DFT results

- Cl12 Mn1 V5 (P-3m1): r2SCAN+U+rVV10 ρ_calc 3.12 g/cm³, ΔE vs. competing phases 2 meV/atom